Calculated properties

[r2SCAN meta-GGA] BCrHMo [P4/mbm], non-spin-polarized: B0 = 292 GPa
[r²SCAN+rVV10] SrSiF6 [R-3m]: B0 = 78 GPa
[r²SCAN+rVV10] RbBa2Ta3O10 [P4/mmm]: B0 = 108 GPa
[r2SCAN meta-GGA] Zr6Rh2Ag [I4/mcm]: B0 = 128 GPa